| Compound | Space group | Case | Functional | Result |
|---|---|---|---|---|
| Cu2HfSSe2 | C2/m | - | LDA | calculated direct gap Eg,dir 0.728 eV |
| SnGeSe2 | R-3m | uniaxially strained by +2% along [11-20] | LDA | calculated band gap 0.0 eV |